Sc2RhIn8 (P4/mmm) by r2SCAN meta-GGA (remark: metallic, and in good metals electrons carry most of the heat) -> Pugh ratio (K/G) 2.40, longitudinal sound velocity 3.92 km s⁻¹, transverse sound velocity 2.03 km s⁻¹, average sound velocity 2.27 km s⁻¹, Debye temperature 241 K, κph,min 0.56 W/m·K